Simulation summary

Compound & Space group & Theory & Atomic volume [Å³ per atom] \\
\hline
Sc2Zr2Co2In5 & P2/m, no. 10 & r2SCAN & 20.3 \\
ErPtGa & Pnma & r2SCAN & 18.9 \\
MgCuZn & Imma, no. 74 & r2SCAN & 14.8 \\
ScTi2Ni2 & P4/mbm, no. 127 & r2SCAN & 15.2 \\
C22H34CoN2O20Zn & P-1, no. 2 & r²SCAN+U+rVV10 & 8.7 \\
C13H11N3O2 & Cc & r²SCAN+rVV10 & 9.4 \\
Ba3P2O2S6 & P-3m1, no. 164 & r²SCAN+rVV10 & 24.2 \\
V2CrCo & P4/mmm & r2SCAN & 12.2 \\